Simulation summary

vdW-DF2 predicts that Au3NbTe4 (Ima2) has a density of states within about 0.4 eV of the Fermi energy of 0.493 states/eV per atom.